DFT results

compound  space group  theory  remark  energy of formation [eV per atom]
trigonal Cd6Hg2S7Se  P3m1, trigonal  DFT-PBEsol  -  -0.5
rhombohedral TaPtNi2Al4 intermetallic  R3m, rhombohedral  DFT-PBEsol  -  -0.5
trigonal Ca5O15Sb3Ta  P3m1, trigonal  DFT-PBEsol  -  -2.4
tetragonal TaAg intermetallic  P4/nmm, tetragonal  DFT (r2SCAN)  -  0.3
hexagonal MoRuSi (molybdenum ruthenium silicide)  P-6m2, hexagonal  MACE-MPA-0 (machine-learned potential)  -  -0.3
tetragonal Fr2NiH4 (francium nickel hydride)  I4/mmm, tetragonal  r2SCAN+rVV10  -  -0.2
rhombohedral InRhF6 (indium rhodium fluoride)  R-3, rhombohedral  WC  doubtful: it includes the strain energy of another functional's geometry  -1.9
orthorhombic F5N2P  Immm, orthorhombic  DFT (LDA)  doubtful: it includes the strain energy of another functional's geometry  -2.0
monoclinic Au2ClI5Na4  C2/m, monoclinic  AM05  doubtful: it includes the strain energy of another functional's geometry  -0.9
Ti5AlC2  P-6m2  DFT (r2SCAN)  -  -0.7
triclinic Ba4Br2ClIN4Si2  P1, triclinic  DFT-PBEsol  -  -1.4
tetragonal As3Ga2In4P3  P-4m2, tetragonal  PET-MAD-S 1.6 (machine-learned potential)  -  -0.4